Computed values

[MACE-MPA-0 (machine-learned potential)] Co3Cu2 (space group P-3m1), +3.6% [0001] uniaxial strain: energy relative to the unstrained cell = 11.27 meV/atom, uniaxial stress, positive in tension = 8.623 GPa
[PET-OMAD-S+D3(BJ) (machine-learned potential)] Cs2NaInCl6 (space group Fm-3m), +1.6% isotropic strain within the (001) plane: energy relative to the unstrained cell = 2.405 meV/atom, mean in-plane stress, positive in tension = 0.840 GPa
[DFT-PBE] In2NSb (space group Cm), -3.6% [100] uniaxial strain: energy relative to the unstrained cell = 8.235 meV/atom, uniaxial stress, positive in tension = -2.861 GPa
[SevenNet-0 (machine-learned potential)] ordered MnS0.5Te0.5 (space group P21/m), -0.8% [001] uniaxial strain: energy relative to the unstrained cell = 0.242 meV/atom, uniaxial stress, positive in tension = -0.481 GPa
[DFT-PBE] Pb2HfTiO6 (space group Pmm2), +0.75% [010] uniaxial strain: energy relative to the unstrained cell = 0.390 meV/atom, uniaxial stress, positive in tension = 1.286 GPa
[rigid-ion Morse (force field)] Ba2ZrTiO6 (space group P4mm), +1.5% isotropic strain within the (110) plane (remark: doubtful): energy relative to the unstrained cell = 6.334 meV/atom, mean in-plane stress, positive in tension = 4.761 GPa
[PET-OMAD-S (machine-learned potential)] GaAlNP (space group P3m1), -2% isotropic strain within the (10-10) plane: energy relative to the unstrained cell = 8.365 meV/atom, mean in-plane stress, positive in tension = -4.448 GPa
[PET-OMat-S (machine-learned potential)] IrCo4Ni2 (space group Cm), [100], [010] shear strain component = +1.8%: energy relative to the unstrained cell = 0.908 meV/atom, shear stress = 1.400 GPa
[DFT-PBEsol] Li7SbO6 (space group R3), [1-100], [11-20] shear strain component = +1.2%: energy relative to the unstrained cell = 0.208 meV/atom, shear stress = 0.610 GPa
[PET-MAD-S 1.6+D3(BJ) (machine-learned potential)] Li2HOI (space group Pnma), [100], [010] shear strain component = +3.6% (remark: doubtful: it relaxed to a cell whose proportions differ from the given one's by over 8%): energy relative to the unstrained cell = 0.115 meV/atom, shear stress = 0.092 GPa
[GFN1-xTB (tight binding)] In5AlN6 (space group Cm), +1.5% [100] uniaxial strain: energy relative to the unstrained cell = 0.980 meV/atom, uniaxial stress, positive in tension = 1.276 GPa
[SevenNet-l3i5 (machine-learned potential)] ordered Sc0.5Al0.5N (space group P4/mmm), +1.2% isotropic strain within the (100) plane: energy relative to the unstrained cell = 4.223 meV/atom, mean in-plane stress, positive in tension = 5.435 GPa
[SevenNet-l3i5 (machine-learned potential)] HfZrS2Se2, sheet, +0.75% biaxial strain in its plane: energy relative to the unstrained cell = 1.114 meV/atom, mean in-plane stress, positive in tension = 0.583 N/m
[EDIP (force field)] 8H-SiC, -3% [0001] uniaxial strain: energy relative to the unstrained cell = 12.06 meV/atom, uniaxial stress, positive in tension = -12.33 GPa
[DFT-PBE] Ba2Bi2O5 (space group P21/c), under biaxial strain of +2.4% in the (001) plane, other dimensions fixed: energy relative to the unstrained cell = 8.077 meV/atom, mean in-plane stress, positive in tension = 2.849 GPa
[PET-OMat-S (machine-learned potential)] ordered Ta0.5Nb0.5P (space group P-6m2), +1.5% isotropic strain within the (0001) plane: energy relative to the unstrained cell = 7.378 meV/atom, mean in-plane stress, positive in tension = 4.806 GPa
[MACE-MPA-0 (machine-learned potential)] ordered Ta0.5Nb0.5N (space group Ama2), +1.6% isotropic strain within the (100) plane: energy relative to the unstrained cell = 13.74 meV/atom, mean in-plane stress, positive in tension = 12.36 GPa
[PET-OMAD-S (machine-learned potential)] ordered InP0.5As0.5 (space group P-4m2), [110], [001] shear strain component = +1.2%: energy relative to the unstrained cell = 0.482 meV/atom, shear stress = 0.466 GPa
[PET-MAD-S 1.6 (machine-learned potential)] Ge2BiSb3Te8 (space group R3m), -0.5% biaxial strain in the (0001) plane: energy relative to the unstrained cell = 0.210 meV/atom, mean in-plane stress, positive in tension = -0.218 GPa
[DFT-PBE] LiAg3Cl4 (space group P-43m), under biaxial strain of -3% in the (001) plane, other dimensions fixed: energy relative to the unstrained cell = 9.480 meV/atom, mean in-plane stress, positive in tension = -1.952 GPa
[rVV10] graphite (C) (space group P63/mmc), [1-100], [11-20] shear strain component = +3.38%: energy relative to the unstrained cell = 13.58 meV/atom, shear stress = 14.45 GPa
[DFT-PBE] Zn4GeSiO8 (space group I-4), ε = +2% along [110], all other strain components zero: energy relative to the unstrained cell = 2.836 meV/atom, uniaxial stress, positive in tension = 3.715 GPa
[EAM (force field)] Au (space group Fm-3m), -0.75% biaxial strain in the (001) plane: energy relative to the unstrained cell = 0.426 meV/atom, mean in-plane stress, positive in tension = -0.550 GPa
[SevenNet-l3i5 (machine-learned potential)] NbVW2 (space group P2/m), +1.2% uniaxial strain along [010]: energy relative to the unstrained cell = 1.010 meV/atom, uniaxial stress, positive in tension = 1.704 GPa